Calculated properties

- monoclinic HfO2 in P21/c, Al on Hf's site next to Al on Hf's site, net spin 1 μB at charge -1 and 0 μB at charge -2, in a metastable form at charge -1: DD-r2SCAN (remark: one charge is never the lowest (negative U); such values missed their lab check) effective phonon energy ħΩ in charge state -1, along the -1/-2 configuration coordinate 31 meV, Franck–Condon shift d_FC in charge state -2, from the geometry of charge state -1 1.51 eV, Huang–Rhys factor in charge state -2, starting from the geometry of charge state -1 38, effective phonon energy ħΩ in charge state -2, along the -1/-2 configuration coordinate 35 meV, spectral width of the emission at T = 0 K (e⁻ capture, initial q = -1) 0.63 eV
- the reaction SiH3SiH* → SiH3* + SiH* on Ni/Si-terminated NiSi(010) (axes b < a < c): harmonic transition-state theory on RPBE//rev-vdW-DF2 (remark: a pose with a barely broken bond is lower; the saddle has no imaginary mode on a rigid slab; the saddle is mainly another motion than the bond's breaking) common logarithm of the rate constant of the back reaction in s⁻¹ per site, at 300 °C and unit coverages 7.7
- V_P + H near the Al2O3/InP(001) interface with In termination, depth 2.0 Å in InP from interface 1, upper cation-terminated InP(001)/Al2O3 interface: HISS (remark: one site in one model; the passivant doesn't stay bonded at the defect; includes a wider rearrangement of the stack; its depth differs with its charge; not checked against measurements) binding energy with respect to atomic H (positive = exothermic binding), q = +2 → +2 3.28 eV, hydrogen binding energy referenced to the free atom (Fermi energy at the InP valence-band maximum, positive if favourable) 2.55 eV
- gaseous ZnMePh, name: methyl(phenyl)zinc: CCSD(T)//ωB97X-D3(BJ) (remark: not checked against measurements; the ion is at best metastable) electron affinity (adiabatic) -0.30 eV, anion VDE 0.52 eV
- additional germanium atom in an amorphous SiBCN matrix containing 8% hydrogen, charge 0 e, most stable site in each amorphous cell, cell-averaged: PBEsol on r2SCAN geometries (remark: not checked against measurements; the glass is a bond-switching model; the guest binds to a flaw of the glass in some cells; the glass settled further in some cells; this method may prefer other sites) solution energy relative to bulk Ge -0.16 eV, solution energy referenced to the isolated Ge atom -4.31 eV
- TaSi2 in P6222, free-standing 0.78 nm thick (10-10) film, 11 atomic layers, both faces Si-terminated and cut 0.66 Å above the next Si layer, 300 K, current along [1-210], by projection on atomic spheres: DFT (r2SCAN) fraction of the ballistic conductance carried by layer 1 from the top (Si) 9.4 %, fraction of the ballistic conductance carried by layer 2 from the top (Si) 3.1 %, fraction of the ballistic conductance carried by layer 3 from the top (Ta) 22.5 %, fraction of the ballistic conductance carried by layer 4 from the top (Si) 2.6 %, fraction of the ballistic conductance carried by layer 5 from the top (Si) 2.7 %, fraction of the ballistic conductance carried by layer 6 from the top (Ta) 16.7 %
- W monomer on Ag(110): DFT-PBEsol (remark: the same calculation in r2SCAN+rVV10 missed its lab check on metal adatoms; the adatom is metastable, as it's lower once it enters or rearranges the surface) ΔE_ads from the free atom (negative = exothermic) -3.649 eV
- GaAs(110) (clean surface), surface Ga atom (bonded to 3 As, and to C of the adsorbate; 0.1 Å below the adsorbate-free surface's top heavy atom) beside reacted GaEt3 (split into C4H10Ga (on As) and C2H5 (on Ga)), coverage 0.74 × 10¹⁴ cm⁻²: PBEsol ΔSCF on r2SCAN+rVV10 geometries (remark: its lab check passed, but had no case like this; other products may be lower) Ga 2p3/2 binding energy shift relative to the substrate peak -0.37 eV
- zinc(II) oxide, Se replacing O (Se_O), total magnetization (μB): 0 for q = +2, 1 for q = +1: hybrid DFT (HSE06) (remark: one vibration describes it poorly; from an extrapolated curve; such values missed their lab check) Huang–Rhys factor in charge state +2, starting from the geometry of charge state +1 29, Huang–Rhys factor in charge state +1, starting from the geometry of charge state +2 78
- the aqueous cleavage of the Si-O bond of Si(CH3)(OH)2-OSi(OH)3 (a cluster model of a low-k organosilicate) by OH⁻ with N(CH3)4⁺, 3 further explicit waters, etchant at 1 mol/L, its parts already together, associative path: ωB97M-V/C-PCM//B3LYP-D4 (remark: this method missed its lab check; the change with temperature is unreliable) log10 of the per-bond transition state theory rate in s⁻¹ at 80 °C with 1 M preformed etchant complex 2.8
- amorphous In2O3, In atom (bonded to 5 O; 3.51 Å from the defect) at interstitial H (charge -1; as H on metal; nearest metals In at 1.9 Å, In at 2.1 Å, In at 2.9 Å, In at 3.3 Å and In at 3.4 Å): LAK on r2SCAN geometries (remark: such values missed their lab check, which had only other elements; a learned potential made the glass; usually not the lowest form at this charge; the sign means little, as η is near 1) C_Q(¹¹⁵In) 139 MHz
- unsupported (001) nanosheet comprising 3 cationic layers of orthorhombic Pca21-Hf0.5Zr0.5O2, polar axis [001], Hf planes alternating with Zr planes, 1×2 cell, 1 × (O²⁻ adsorbed on the + face, O²⁻ removed from the − face) per 53 Å² cell: HSE06 on r2SCAN+rVV10 geometries (remark: not checked against measurements) ΔE_bulk of the parent phase relative to the m-phase (P21/c) 67.1 meV per cation